With r²SCAN+rVV10, we obtain for a 5-atom zinc cluster on the bare (0001) face of β-Si3N4 (adsorbed without reacting with the surface) (remark: this method missed its lab check; the surface is metastable, as it has a lower form) a ΔE(upright or heaped − flat-lying) of 0.58 eV.